DFT results

Task: estimate the r²SCAN+rVV10 result for C16H20N2O8 in P-1.
Answer: mean Bader charge on carbon atoms 0.35 e, mean Bader charge on hydrogen atoms 0.30 e, mean Bader charge on oxygen atoms -1.21 e and mean Bader charge on nitrogen atoms -0.87 e